Crystal; Symmetry; Method; Plasma energy [eV]; Root mean square Fermi speed [×10⁶ m/s]; States of both spins at Fermi level [per eV per atom]; Electron phonon coupling lambda; Transport electron phonon coupling; Phonon energy below which half of the transport coupling lies [meV]
SrCoB; P4/nmm; r2SCAN meta-GGA; 1.9; 0.39; 0.17; 0.07; 0.07; 24